Na2Ni3(PO4)2(OH)2 [C2/m]
functional: r2SCAN+U
formation energy per atom: -1.94 eV atom⁻¹

orthorhombic Pr2Au3In5 [Cmc21]
functional: DFT (r2SCAN)
remark: 4f moments left out
total magnetic moment per atom: 0.00 μ_B/atom

tetragonal CuAl3P2Se2 [P-4m2]
functional: DFT (r2SCAN)
total magnetic moment per atom: 0.00 μ_B/atom

monoclinic La2Pt3Si [P21/m]
functional: isotropic Eliashberg theory in r2SCAN
Tc (iso. Eliashberg, r2SCAN): 2.1 K

orthorhombic Y2Pt8B [Amm2], (151) face
functional: DFT (r2SCAN)
surface formation energy: 1.51 J/m^2

In4GeSe4 [Pa-3]
functional: DFT (r2SCAN)
bulk modulus: 30 GPa

orthorhombic Zr3WN6 [Iba2]
functional: r2SCAN+rVV10
volume: 12.6 Å³/atom

monoclinic Na2MgSnTe4 [C2]
functional: DD-r2SCANH with spin-orbit coupling
excess of the smallest direct bandgap over the fundamental bandgap at the DD-r2SCANH level: 0.23 eV

tetragonal Hf2Zn [I4/mmm], (110) face
functional: r2SCAN+rVV10
surface formation energy: 2.24 J/m^2

Ba2La2MgZr3O12 [P1], (100) surface
functional: DFT (r2SCAN)
surface formation energy: 1.25 J/m^2

trigonal CaSnTeO6 [P312]
functional: DFT (r2SCAN)
formation energy per atom: -1.95 eV atom⁻¹

orthorhombic NaZnAl [Pnma]
functional: DFT (r2SCAN)
total magnetic moment per atom: 0.00 μ_B/atom